H₃PO₄-aided aqueous reaction of water with the SiO₂ model cluster SiF₃-OSi(OSiH₃)₃ that breaks the Si–O bond, associative attack at 1 molar etchant, with 3 more water molecules included explicitly by ωB97M-V/C-PCM//B3LYP-D4 (remark: this method missed its lab check; no saddle was found, so a constrained structure stands in for it) -> Gibbs energy of the first transition state relative to the separated reactants (Si-O forms, 25 °C) 39.8 kJ/mol